Computed values

Ba2ScCmO6 (space group Fm-3m) was studied in r2SCAN, where its Cm 5f PDOS per atom integrated over occupied states equals 6.8, its centre of gravity of the filled curium 5f states with respect to the Fermi energy equals -2.47 eV, its occupation n_2p per O atom equals 4.9 and its mean energy of the filled oxygen 2p states measured from the Fermi level equals -2.60 eV.
Ta2FeIr9 (space group P4/mmm) was studied in r2SCAN, where its occupation n_5d per Ta atom equals 3.9, its mean energy of the filled tantalum 5d states measured from the Fermi level equals -3.80 eV, its occupation n_3d per Fe atom equals 6.4, its mean energy of the filled iron 3d states measured from the Fermi level equals -3.78 eV, its occupation n_5d per Ir atom equals 7.9 and its mean energy of the filled iridium 5d states measured from the Fermi level equals -3.51 eV.
ScNi2In2 (space group P4/nmm) was studied in r2SCAN, where its occupation n_5p per In atom equals 2.5 and its mean energy of the filled indium 5p states measured from the Fermi level equals -3.11 eV.
Within r²SCAN+U, CoMnIO6 (space group P-31c) is found to have an occupation n_2p per O atom of 5.0 and a VBM-referenced center of mass of the occupied O 2p partial DOS of -3.52 eV.
Within r²SCAN+rVV10, C9H16ClNO5 (space group P-1) is found to have an occupation n_2p per N atom of 3.8, a VBM-referenced center of mass of the occupied N 2p partial DOS of -8.30 eV, an occupation n_3p per Cl atom of 5.6 and a VBM-referenced center of mass of the occupied Cl 3p partial DOS of -1.89 eV.
Y5In2Si (space group Pbam) was studied in r2SCAN, where its occupation n_4d per Y atom equals 2.0, its mean energy of the filled yttrium 4d states measured from the Fermi level equals -1.58 eV, its occupation n_5s per In atom equals 1.2, its mean energy of the filled indium 5s states measured from the Fermi level equals -5.64 eV, its occupation n_5p per In atom equals 2.6 and its mean energy of the filled indium 5p states measured from the Fermi level equals -1.53 eV.
Within r2SCAN, LaSnGe (space group Cmcm) is found to have an occupation n_5d per La atom of 2.1, a mean energy of the filled lanthanum 5d states measured from the Fermi level of -1.93 eV, an occupation n_4f per La atom of 0.1, a mean energy of the filled lanthanum 4f states measured from the Fermi level of -1.35 eV, an occupation n_5s per Sn atom of 1.4 and a mean energy of the filled tin 5s states measured from the Fermi level of -6.85 eV.
Within r2SCAN, yttrium carbodiimide (Y2(CN2)3) (space group C2/m) is found to have an occupation n_4d per Y atom of 1.3, a VBM-referenced center of mass of the occupied Y 4d partial DOS of -4.07 eV, an occupation n_2p per C atom of 1.9, a VBM-referenced center of mass of the occupied C 2p partial DOS of -5.04 eV, an occupation n_2p per N atom of 3.9 and a VBM-referenced center of mass of the occupied N 2p partial DOS of -3.57 eV.
Within r²SCAN+rVV10, InSn(BF4)F2 (space group C2) is found to have an occupation n_5p per Sn atom of 0.9, a VBM-referenced center of mass of the occupied Sn 5p partial DOS of -3.65 eV, an occupation n_2p per B atom of 0.8, a VBM-referenced center of mass of the occupied B 2p partial DOS of -7.53 eV, an occupation n_2p per F atom of 5.5 and a VBM-referenced center of mass of the occupied F 2p partial DOS of -4.97 eV.
Within r2SCAN, YTi2Co3 (space group P4/mmm) is found to have an occupation n_4d per Y atom of 2.4, a mean energy of the filled yttrium 4d states measured from the Fermi level of -2.09 eV, an occupation n_3d per Ti atom of 2.9, a mean energy of the filled titanium 3d states measured from the Fermi level of -2.22 eV, an occupation n_3d per Co atom of 7.8 and a mean energy of the filled cobalt 3d states measured from the Fermi level of -2.30 eV.
LiAg4F7 (space group P1) was studied in r2SCAN, where its occupation n_4d per Ag atom equals 9.6, its VBM-referenced center of mass of the occupied Ag 4d partial DOS equals -1.83 eV, its occupation n_2p per F atom equals 5.7 and its VBM-referenced center of mass of the occupied F 2p partial DOS equals -3.73 eV.
GdPdSbO6 (space group P312) was studied in r2SCAN, where its occupation n_5s per Sb atom equals 0.7, its VBM-referenced center of mass of the occupied Sb 5s partial DOS equals -7.77 eV, its occupation n_5p per Sb atom equals 1.0, its VBM-referenced center of mass of the occupied Sb 5p partial DOS equals -4.71 eV, its occupation n_2p per O atom equals 4.9 and its VBM-referenced center of mass of the occupied O 2p partial DOS equals -2.66 eV.
Within r²SCAN+rVV10, K3In5Se8 (space group P422) is found to have an occupation n_3p per K atom of 6.0, a VBM-referenced center of mass of the occupied K 3p partial DOS of -13.44 eV, an occupation n_5s per In atom of 1.2, a VBM-referenced center of mass of the occupied In 5s partial DOS of -4.56 eV, an occupation n_5p per In atom of 1.5 and an occupation n_4p per Se atom of 4.7.
Within r²SCAN+rVV10, LiAl2(OH)6Br layered double hydroxide is found to have an occupation n_3p per Al atom of 0.7, a VBM-referenced center of mass of the occupied Al 3p partial DOS of -4.54 eV, an occupation n_2p per O atom of 5.1, a VBM-referenced center of mass of the occupied O 2p partial DOS of -3.36 eV, an occupation n_1s per H atom of 0.3 and a VBM-referenced center of mass of the occupied H 1s partial DOS of -6.18 eV.
Within r2SCAN, Am6ZrO12 (space group R-3) is found to have an occupation n_2p per O atom of 4.7 and a mean energy of the filled oxygen 2p states measured from the Fermi level of -3.92 eV.
LaCo2Al (space group P63/mmc) was studied in r2SCAN, where its occupation n_5d per La atom equals 2.1, its mean energy of the filled lanthanum 5d states measured from the Fermi level equals -2.16 eV, its occupation n_4f per La atom equals 0.2, its mean energy of the filled lanthanum 4f states measured from the Fermi level equals -1.70 eV, its occupation n_3d per Co atom equals 7.8 and its mean energy of the filled cobalt 3d states measured from the Fermi level equals -2.50 eV.
Cs2LiEuBr6 (space group Fm-3m) was studied in r²SCAN+rVV10, where its occupation n_5p per Cs atom equals 6.0, its VBM-referenced center of mass of the occupied Cs 5p partial DOS equals -6.55 eV, its occupation n_5d per Eu atom equals 1.8, its occupation n_4f per Eu atom equals 6.3, its VBM-referenced center of mass of the occupied Eu 4f partial DOS equals -1.07 eV and its occupation n_4p per Br atom equals 5.5.
CrSn2F6 (space group C2/c) was studied in r²SCAN+U+rVV10, where its occupation n_3d per Cr atom equals 4.3, its VBM-referenced center of mass of the occupied Cr 3d partial DOS equals -1.56 eV, its occupation n_5s per Sn atom equals 1.7, its VBM-referenced center of mass of the occupied Sn 5s partial DOS equals -5.01 eV, its occupation n_5p per Sn atom equals 0.9 and its VBM-referenced center of mass of the occupied Sn 5p partial DOS equals -5.33 eV.
Ti2Ru5GaB2 (space group P4/mbm) was studied in r2SCAN, where its occupation n_4p per Ga atom equals 2.3, its mean energy of the filled gallium 4p states measured from the Fermi level equals -3.40 eV, its occupation n_2p per B atom equals 2.4 and its mean energy of the filled boron 2p states measured from the Fermi level equals -4.21 eV.
Within r²SCAN+rVV10, C7H19IN2 (space group P21) is found to have an occupation n_5p per I atom of 5.7 and a VBM-referenced center of mass of the occupied I 5p partial DOS of -0.22 eV.
NbRu (space group Pmma) was studied in r2SCAN, where its occupation n_4d per Nb atom equals 4.0, its mean energy of the filled niobium 4d states measured from the Fermi level equals -3.03 eV, its occupation n_4d per Ru atom equals 7.2 and its mean energy of the filled ruthenium 4d states measured from the Fermi level equals -3.03 eV.
Rb3TaCl7 (space group P4/mbm) was studied in r²SCAN+rVV10, where its occupation n_4p per Rb atom equals 6.0, its VBM-referenced center of mass of the occupied Rb 4p partial DOS equals -11.46 eV, its occupation n_5d per Ta atom equals 3.4, its occupation n_3p per Cl atom equals 5.5 and its VBM-referenced center of mass of the occupied Cl 3p partial DOS equals -4.28 eV.
Ca2Cu3In (space group Fmmm) was studied in r2SCAN, where its occupation n_3d per Cu atom equals 9.8, its mean energy of the filled copper 3d states measured from the Fermi level equals -2.86 eV, its occupation n_5s per In atom equals 1.6, its mean energy of the filled indium 5s states measured from the Fermi level equals -5.67 eV, its occupation n_5p per In atom equals 3.1 and its mean energy of the filled indium 5p states measured from the Fermi level equals -1.99 eV.
Within r²SCAN+U, InCrO4 (space group Cmcm) is found to have an occupation n_2p per O atom of 4.8 and a VBM-referenced center of mass of the occupied O 2p partial DOS of -3.98 eV.
TaMn2FeC (space group P4/mmm) was studied in r2SCAN, where its occupation n_5d per Ta atom equals 3.9, its mean energy of the filled tantalum 5d states measured from the Fermi level equals -2.64 eV, its occupation n_3d per Mn atom equals 5.8, its mean energy of the filled manganese 3d states measured from the Fermi level equals -2.17 eV, its occupation n_3d per Fe atom equals 6.7 and its mean energy of the filled iron 3d states measured from the Fermi level equals -2.57 eV.
Within r2SCAN, ZnTiSb2O6 (space group P1) is found to have an occupation n_5p per Sb atom of 1.5, a VBM-referenced center of mass of the occupied Sb 5p partial DOS of -3.74 eV, an occupation n_2p per O atom of 5.0 and a VBM-referenced center of mass of the occupied O 2p partial DOS of -3.29 eV.
MgAu3In (space group P21/m) was studied in r2SCAN, where its occupation n_5d per Au atom equals 9.7, its mean energy of the filled gold 5d states measured from the Fermi level equals -4.77 eV, its occupation n_5s per In atom equals 1.3, its mean energy of the filled indium 5s states measured from the Fermi level equals -5.87 eV, its occupation n_5p per In atom equals 2.4 and its mean energy of the filled indium 5p states measured from the Fermi level equals -3.47 eV.
Hf5Ru6Zn (space group Immm) was studied in r2SCAN, where its occupation n_5d per Hf atom equals 2.9, its mean energy of the filled hafnium 5d states measured from the Fermi level equals -2.64 eV, its occupation n_4d per Ru atom equals 7.5, its mean energy of the filled ruthenium 4d states measured from the Fermi level equals -2.25 eV, its occupation n_3d per Zn atom equals 10 and its mean energy of the filled zinc 3d states measured from the Fermi level equals -6.68 eV.
Within r2SCAN, Ba3AgGa (space group C2/m) is found to have an occupation n_4p per Ga atom of 2.8 and a mean energy of the filled gallium 4p states measured from the Fermi level of -1.72 eV.
Zr10Bi7 (space group P-31m) was studied in r2SCAN, where its occupation n_4d per Zr atom equals 3.2, its mean energy of the filled zirconium 4d states measured from the Fermi level equals -2.07 eV, its occupation n_6s per Bi atom equals 1.6, its mean energy of the filled bismuth 6s states measured from the Fermi level equals -11.99 eV, its occupation n_6p per Bi atom equals 3.5 and its mean energy of the filled bismuth 6p states measured from the Fermi level equals -3.79 eV.
Within r2SCAN, Y3NiGa3Sn2 (space group P-62m) is found to have an occupation n_4d per Y atom of 2.1, a mean energy of the filled yttrium 4d states measured from the Fermi level of -2.48 eV, an occupation n_3d per Ni atom of 8.8, a mean energy of the filled nickel 3d states measured from the Fermi level of -2.12 eV, an occupation n_4s per Ga atom of 1.1 and a mean energy of the filled gallium 4s states measured from the Fermi level of -6.62 eV.
Ca4Ni2RhC5 (space group C2/m) was studied in r2SCAN, where its occupation n_3d per Ni atom equals 8.8, its mean energy of the filled nickel 3d states measured from the Fermi level equals -1.95 eV, its occupation n_4d per Rh atom equals 8.2, its mean energy of the filled rhodium 4d states measured from the Fermi level equals -2.28 eV, its occupation n_2p per C atom equals 3.5 and its mean energy of the filled carbon 2p states measured from the Fermi level equals -4.58 eV.